LAK on r2SCAN geometries gives an O atom (bonded to 1 Ga and 3 Zn; 2.79 Å from the defect) at interstitial H (charge -1; as H on metal; nearest metals Ga at 1.6 Å, Ga at 2.1 Å, Zn at 2.9 Å, Ga at 3.2 Å and Ga at 3.2 Å) in amorphous oxide with a metal composition of In:Ga:Zn = 2:1:2 (remark: such values missed their lab check; a learned potential made the glass; usually not the lowest form at this charge) a ¹⁷O quadrupole coupling C_Q (eQV_zz/h) of 2.10 MHz.